Crystal, Case, Method, Remark, Thermochemical threshold energy at 0 K [eV]
gas-phase ion-pair formation e⁻ + SiH2(thf) → SiH(thf)⁺ + H⁻ + e⁻, thf: tetrahydrofuran, r2SCAN-D4//ωB97X-D3(BJ), not checked against measurements, 8.32
dissociative attachment process e + AlH3(NH3) → H⁻ + AlH2(NH3) in the gas phase, -, ωB97M-V//ωB97X-D3(BJ), not checked against measurements, 3.07
the gas-phase dissociative ionization e⁻ + RuH2(PF3)2 → RuH(PF3)2⁺ + H + 2 e⁻, -, r2SCAN-D4//ωB97X-D3(BJ), not checked against measurements, 9.98
the gas-phase ion-pair formation e⁻ + Mg(allyl)2 → Mg(allyl)⁺ + allyl⁻ + e⁻, -, CCSD(T)//ωB97X-D3(BJ), not checked against measurements, 8.39
gas-phase DEA reaction e⁻ + TeH → Te + H⁻, -, PBE0-D3(BJ)//ωB97X-D3(BJ), not checked against measurements, 2.13
gas-phase reaction e + WH2Cl4 → WHCl4 + H⁺ + 2e, -, CCSD(T)//ωB97X-D3(BJ), not checked against measurements, 15.62
the gas-phase dissociative electron attachment e⁻ + Si(vinyl)4 → Si(vinyl)3⁻ + C2H3, -, CCSD(T)//ωB97X-D3(BJ), not checked against measurements, 2.77
gas-phase dissociative ionization e⁻ + i-C3F7OCH3 → i-C3F7⁺ + OCH3 + 2 e⁻, parent molecule: heptafluoroisopropyl methyl ether, r2SCAN-D4//ωB97X-D3(BJ), -, 13.59
the gas-phase dissociative electron attachment e⁻ + MoCp2Me2 → MoCp2Me + CH3⁻, -, ωB97M-V//ωB97X-D3(BJ), not checked against measurements, 1.76
dissociative attachment process e + WOCl4(C2H4) → Cl⁻ + WOCl3(C2H4) in the gas phase, -, r2SCAN-D4//ωB97X-D3(BJ), not checked against measurements, -0.66
gas-phase ion-pair formation e⁻ + ZnHEt → ZnH⁻ + C2H5⁺ + e⁻, -, r2SCAN-D4//ωB97X-D3(BJ), not checked against measurements, 10.16
gas-phase reaction e + CuF(NH2) → Cu(NH2) + F⁺ + 2e, -, PBE0-D3(BJ)//ωB97X-D3(BJ), not checked against measurements; the double hybrid and the other functionals disagree, 21.71
the gas-phase dissociative electron attachment e⁻ + PHF2 → PF2⁻ + H, -, CCSD(T)//ωB97X-D3(BJ), not checked against measurements, 2.44
MoH(CO)2⁻ formation from gaseous MoH(CO)3 by electron-induced dipolar dissociation with loss of CO⁺, -, ωB97M-V//ωB97X-D3(BJ), "not checked against measurements; unsure, as CCSD(T) disagrees; a ground state's spin is unsure", 14.06
gas-phase ion-pair formation e⁻ + ZnEt(OSiMe3) → Zn(OSiMe3)⁻ + C2H5⁺ + e⁻, -, PBE0-D3(BJ)//ωB97X-D3(BJ), not checked against measurements, 9.19
gas-phase dissociative ionization e⁻ + WO(OMe) → W(OMe) + O⁺ + 2 e⁻, -, r2SCAN-D4//ωB97X-D3(BJ), not checked against measurements; a ground state's spin is unsure, 21.84